With GAM, we obtain for HfPt2Ni (P4/mmm, no. 123) a formation enthalpy of -0.80 eV per atom.
Calculations on LuPt3B (P4mm) with BEEF-vdW yield a volume per atom of 16.0 Å³/atom.
Calculations on ZrV5W2 (I4/mmm, no. 139) with HISS yield a DOS near E_F (about ±0.2 eV) of 0.937 states/eV per atom.
Calculations on Cd2HgS2Te (I-4m2, no. 119) with hybrid DFT (HSE06) yield a volume per atom of 28.7 Å³/atom.
With DFT-PBEsol, we obtain for B3NP2 (Imm2, no. 44) (+1.2% strain applied along the [001] axis) (remark: without LO-TO splitting) a highest optical phonon frequency at Γ of 964 cm⁻¹.
Calculations on Ta2Al3Sn (Fmmm, no. 69) with DFT (r2SCAN) (remark: without LO-TO splitting) yield a highest optical phonon frequency at Γ of 365 cm⁻¹.
Calculations on K2Na2TiTe4 (C222, no. 21) (+2% equibiaxial strain in (100)) with DFT-PBEsol yield a volume per atom of 40.3 Å³/atom.
Calculations on Ti3IrRhIn3 (P-6, no. 174) with DFT (LDA) (remark: doubtful: the average over energy may be far from the value at the Fermi level itself, and can even change the other way) yield a DOS near E_F (about ±0.2 eV) of 0.518 states/eV per atom.
Calculations on MgPO3 (R-3, no. 148) with DFT-PBEsol yield a Debye temperature from elastic wave velocities of 780.0 K.
With hybrid DFT (HSE06), we obtain for SrPb2SnO (P4/mmm) a calculated electronic band gap of 0.00 eV.
Calculations on Cu2SiS2Se (Imm2) with DFT-PBEsol (remark: doubtful: the gap is so narrow that the bands may be inverted) yield an electron effective mass of 0.30 m_e.
With hybrid DFT (HSE06), we obtain for BaSrSc2Se6 (Cm, no. 8) a calculated lowest direct band-gap energy E_dir of 2.683 eV.